With LAK on r2SCAN geometries, we obtain for an O atom (bonded to 1 In, 1 Ga and 1 Zn; 3.15 Å from the defect) at an O vacancy holding one H (charge +1; as H on metal; the missing O was bonded to 2 In and 2 Zn; nearest metals Zn at 1.9 Å, In at 2.0 Å, In at 2.4 Å, Zn at 2.5 Å and Zn at 3.8 Å) in am-InGaZnO<sub>4</sub> (remark: such values missed their lab check; a learned potential made the glass) a C_Q(¹⁷O) of 4.65 MHz.